Within PBE+D3(BJ), a Ga_{Sn} center in SnZrTe4 in P-3m1, #164 (1 in every 4 substituted) is found to have an a-axis length of 3.960 angstrom, a lattice constant c of 12.95 angstrom, an average distance from the impurity site to the 6 nearest atoms of 2.819 angstrom and a change in cell volume per atom of -1.953 %. ordered Hf0.25Ti0.75O2 in Cm, #8 was studied in DFT-PBEsol, where its a-axis length equals 10.52 angstrom, its unit-cell edge length b equals 3.834 angstrom and its lattice constant c equals 7.633 angstrom. A Ge_{C} center in β-silicon carbide (1 in every 16 substituted) was studied in DFT-PBEsol, where its a-axis length equals 4.428 angstrom, its average distance from the impurity site to the 4 nearest atoms equals 2.191 angstrom and its change in cell volume per atom equals 5.014 %. tungsten trisulfide in P4/ncc, #130 was studied in PBE+D3(BJ), where its a-axis length equals 5.819 angstrom, its lattice constant c equals 11.05 angstrom, its mass density equals 4.969 g/cm³, its ⟨d_NN⟩ equals 2.200 angstrom and its mean layer spacing equals 5.527 angstrom. A Hf_{Ta} center in yttrium tantalate in C2/m, #12 (25% Hf doping) was studied in DFT-PBE, where its a-axis length equals 13.63 angstrom, its unit-cell edge length b equals 4.036 angstrom, its lattice constant c equals 7.167 angstrom, its average distance from the impurity site to the 6 nearest atoms equals 2.089 angstrom and its change in cell volume per atom equals 1.476 %. ordered Sn0.25Si0.25Ge0.5 in P3m1, #156 was studied in DFT-PBE, where its a-axis length equals 4.179 angstrom and its lattice constant c equals 13.70 angstrom. Within PBE+D3(BJ), a Te_{Se} center in trigonal selenium in P3_221, #154 (5.56% Te doping) is found to have an a-axis length of 4.069 angstrom, a lattice constant c of 5.177 angstrom, an average distance from the impurity site to the 2 nearest atoms of 2.621 angstrom and a change in cell volume per atom of 1.956 %. Within DFT-r2SCAN, MoWNb in P3m1, #156 is found to have an a-axis length of 4.526 angstrom and a lattice constant c of 2.776 angstrom.